The (11-20) surface of In4GaAsSb4 (space group R3m) (6.7 Å film) was studied in HSE06, where its ionization potential (IP) equals 5.0 eV.

A (1 1 0)-oriented surface of tetragonal Co5 Cu1 Ga4 (space group No. 123) (film 8.0 angstroms in thickness) was studied in GGA-PBEsol, where its surface energy γ equals 1.8 J m-2.

Within PBEsol+D3(BJ), a neutral B vacancy (next to 1 As, 2 P and 1 Sb) in B4PAs2Sb (space group Cm) (48-atom cell, from the pure elements) (remark: doubtful: it includes the strain energy of another functional's geometry) is found to have an energy of formation of 2.2 eV.

Within r²SCAN, a (1 0 0)-oriented surface of tetragonal Ba1 Ge1 P1 Rh2 (space group No. 107) (film 6.0 angstroms in thickness) is found to have an average nearest-neighbor distance ⟨dNN⟩ of 2.490 angstrom, a slab thickness d between the centres of the outermost atoms of 5.452 angstrom and a minimum nearest-neighbour distance of 2.234 angstrom.

Within PET-OMat-S (machine-learned potential), a neutral Zn vacancy (site 4 of 4) in LaAg4Zn8 (space group C2/m) (26-atom cell, from the pure elements) is found to have an energy of formation of 0.6 eV.

A free-standing 2D crystal of monoclinic ordered MoS₁.₅Te₀.₅ (space group No. 10) (3 ML) was studied in N12-SX, where its calculated VBM–CBM gap equals 1.3 eV.

A (0 1 0)-oriented surface of orthorhombic Co1 Fe1 (space group No. 67) (film 5.9 angstroms in thickness) was studied in EAM (force field), where its surface energy γ equals 1.8 J m-2.

tetragonal Al1 Mg1 Pt2 (space group No. 123) was studied in HSE12s+SOC, where its calculated VBM–CBM gap equals 0.0 eV.

A thin film exposing the (100) face of Ge1 Pt2 Sr1 Zn1 (about 9 Å thick, orientation given in the ordered crystal's axes, with iridium in place of the outermost platinum) was studied in HSE06 (remark: doubtful), where its N(E) within ~0.2 eV of EF equals 0.299 states/eV per atom.

Within HSE06, a neutral Al vacancy (VAl) (next to 8 Al and 1 Fe) in triclinic Al11 Fe1 La1 (space group No. 2) (26-atom supercell, elemental reference states) (remark: doubtful: it includes the strain energy of another functional's geometry) is found to have an energy of formation of 0.7 eV.

Within r²SCAN, neutral antisite Cd on the Mg sublattice (CdMg) (site 2 of 2) in monoclinic Cd1 Hg1 Mg1 S3 (space group No. 8) (calculated in a cell of 24 atoms) is found to have an average nearest-neighbor outward relaxation at the defect site of 0.075 angstrom and a maximum displacement of a host atom from its unrelaxed position of 0.096 angstrom.

triclinic Mo1 Te8 Ti1 W2 (space group No. 1) was studied in HSE06, where its N(E) within ~0.4 eV of EF equals 0.314 states/eV per atom.

Within r2SCAN+D3(BJ), monoclinic S8 Ti1 V1 Zr2 (space group No. 10) is found to have an a-axis length of 6.112 angstrom, a unit cell dimension b of 3.520 angstrom and a cell length c of 11.44 angstrom.

Within HISS, a (0 0 1)-oriented surface of monoclinic Pb7 Se6 Te1 (space group No. 12) (film 9.6 angstroms in thickness) is found to have an electron affinity of 3.4 eV.

A neutral Ni-on-Ti antisite in MgTiNi4 (space group F-43m) (24-atom cell, from the pure elements) was studied in MS2 (remark: doubtful: it includes the strain energy of another functional's geometry), where its energy of formation equals 2.2 eV.

A neutral W vacancy (VW) (4-fold site) in tetragonal C3 W4 (space group No. 139) (calculated in a cell of 35 atoms) was studied in r²SCAN, where its N(E) within ~0.4 eV of EF equals 0.385 states/eV per atom.